Computed values

In-Ga-Zn oxide (amorphous, 4:1:1 metal atomic ratio), O atom (bonded to 3 In and 1 Zn at 1.86 to 2.36 Å), pristine structure from quench run 2 by r2SCAN with semicore states (remark: such values missed their lab check; a learned potential made the glass) => electric quadrupole coupling constant C_Q of the O-17 nucleus 1.40 MHz
IrAl-on-IrAl(110) thermal ALD (Al/Ir-terminated starting surface, IrH(PF3)4 pulse, then AlCl3 pulse, then H2 pulse), doses: 10 Pa for 2 s then 100 Pa for 10 s then 100 Pa for 10 s, with 5 s purges by a mean-field microkinetic model on r2SCAN+rVV10//rev-vdW-DF2 (worse than guessing on published processes) (remark: this model missed its lab check; growth from the precursor alone may be false; no growth of IrAl; that may be false, as this functional puts deposition too far uphill) => net Al loading per cycle at T = 300 °C 0.00 atoms/nm², net Ir loading per cycle at T = 300 °C 0.00 atoms/nm², net Al loading per cycle at T = 400 °C 0.00 atoms/nm², net Ir loading per cycle at T = 400 °C 0.00 atoms/nm²
metallic rhodium (Fm-3m, No. 225), unsupported (100) film with a thickness of 0.76 nm, made, slab of 4 atomic layers, ordered Cl adlayer (6.9 atoms/nm²) on the top surface, 300 K, transport along [011] by PBEsol on rescaled r2SCAN geometries (remark: not checked against measurements) => conductance per unit width in the ballistic limit 13.8 G₀/nm, ballistic electrical conductance divided by cross-section area 1.41 ×10¹⁵ S/m², per-area ballistic conductance ratio (G/A)/(G/A)_bulk 0.606, σ/σ_bulk in the constant relaxation time approximation with τ = τ_bulk 0.360
wurtzite AlN alloyed with In at 33.3% of the cation sites, (0001) film, in-plane biaxial strain 0%, a single quasi-random Al32In16N48 configuration, best (lowest) unconstrained path found for reversing P in 48 f.u. by r2SCAN+rVV10 => cell volume per cation at the saddle point 24.35 Å³, lattice parameter ratio c/a of the transition-state structure 1.651, calculated band gap (at the transition state) 2.0 eV
pre-reaction complex in the gas-phase reaction of WCl5 with cyclo[NHSiH2NHSiH2] to give W(NHSiH2NHSiH2Cl)Cl4, doublet; second reactant: a molecular model of a silazane ring of two Si; surface modeled: silicon nitride by ωB97X-D3(BJ) => distance between the Si and Cl atoms that become bonded in the reaction 3.26 angstrom, Mayer bond order of the Si–Cl bond formed in the reaction 0.05
gaseous acetic acid (AcOH), C atom (bonded to 3 H and C), isolated-molecule calculation by r2SCAN on r2SCAN+rVV10 geometries => Bader charge on C in the ground state 0.04 e, final-state Bader charge of C, including the core-hole charge -1.10 e
β-trisilicon tetranitride, C in an interstitial position, charge +3, spin 1/2, about Cs symmetry, nucleus: Si with 4 N at 1.70 to 1.86 Å, 2.83 Å from the atom with the most spin, mean of 2 alike by PBEsol on HSE06 geometries (remark: the isotropic part lacks core polarization) => isotropic ²⁹Si hyperfine parameter A_iso -29.9 MHz, axial component b of the ²⁹Si hyperfine tensor (A∥ = a + 2b) -2.31 MHz
vacuum-separated HfO2 (001) slab containing 6 cation planes and constructed from the non-centrosymmetric orthorhombic structure (space group Pca2_1), polar axis ∥ c, 1×2 cell (52 Å²), per cell: 2 OH⁻ added on the (+) face, as many H⁺ on the (−) face, 2 mid-film Hf replaced by Al, 1 O vacancy by LDA on r2SCAN+rVV10 geometries (remark: not checked against measurements; the doped film is only metastable) => E_sol (α-Al2O3 and m-HfO2 references) 1.140 eV per Al
amorphous SiO2 with 4.1 OH/nm², reaction O-H* + HfI4 → O-HfI3* + HI at a full inhibitor layer of acetic acid (bound by AcOH + OH* → C2H3O2* + H2O; 3.4 per nm²), less one molecule per cell,, simulation cell cross-section 1.45 nm² by optB88-vdW//r2SCAN+rVV10 (remark: not checked against measurements; an unconfirmed saddle; one patch of a glass that a learned potential made; the slab has a lower form) => E_TS relative to the separated reactants -0.90 eV, activation barrier relative to the adsorbed state 0.47 eV, ΔE‡ shift of the TS level by the inhibitor (inhibited − uninhibited, best site on each) -0.04 eV
gaseous IrI(CO), name: carbonyliodoiridium by r2SCAN-D4//ωB97X-D3(BJ) (remark: not checked against measurements; a ground state's spin is unsure) => ionisation energy (vertical) 8.83 eV, ionization energy (adiabatic) 8.59 eV, electron affinity (adiabatic) 3.27 eV
the Σ35 (513)[11-2] symmetric tilt grain boundary in fcc Al by r2SCAN (remark: not checked against measurements) => work of separation from the relaxed surface energies of the pristine crystal 1.67 J/m2, bulk W_sep on the GB planes 2.25 J/m2
amorphous InGaZnO4 of low density (5.24 g/cm³), metal atom (of those within 4 Å) whose 1s level changes most at an O vacancy (charge +2) by HSE06 ΔSCF on r2SCAN geometries (remark: not checked against measurements; a learned potential made the glass; some sites aren't minima in HSE06; some sites include a lasting rearrangement of the glass) => site-to-site variation (1σ) in the In 3d core-level shift across the 5 sites where the atom in question is In 0.41 eV